Simulation summary

Formula, Case, Method, Remark, Energy relative to the polar orthorhombic Pca2_1 film [meV per formula unit]
polar orthorhombic (Pca21) HfO2, "film constrained in plane to the (001) net of the polar phase, biaxially strained by +3%, in its own energetically favored orientation", RPA@r2SCAN on r2SCAN+rVV10 geometries, not checked against measurements, -24.7